Experiment gives TaB2 (P6/mmm) a density of 12.54 g/cm³ and a cohesive energy of 7.37 eV per atom (hexagonal, atomization energy from thermochemical data at 298 K). With r²SCAN, we obtain for AlB2-type TaB2 [P6/mmm] a ρ of 12.30 g/cm^3, a formation energy ΔE_cp relative to the most competing phases of 66 meV/atom, a cohesive energy of 7.42 eV/atom and a density of states at the Fermi energy of 0.31 per eV per atom.